* BC2Sc2 (I4/mmm): r2SCAN meta-GGA electron-phonon resistivity at 300 K 20.2 μΩ-cm